Computed values

CH3CH2CH2CH* → CH3CH2CH2C* + H* on the Al-terminated RuAl(100) surface; harmonic transition-state theory on optB88-vdW//rev-vdW-DF2 (remark: the same calculation in rev-vdW-DF2 missed its lab check on barriers); log10 of the forward rate constant in s⁻¹ (200 °C) -1.9; log10 of the forward rate constant in s⁻¹ (300 °C) 0.7; log10 of the forward rate constant in s⁻¹ (400 °C) 2.5; log10 of the backward rate constant in s⁻¹ (300 °C, per site at unit coverages) 6.0
β-Mo2N(001) surface reaction MoNI2(ad) + H(ad) → MoNI(ad) + HI(ad) (Mo/N termination); r2SCAN+rVV10//rev-vdW-DF2 (remark: this method puts whole depositions too far uphill); reaction energy (each species adsorbed separately) 1.96 eV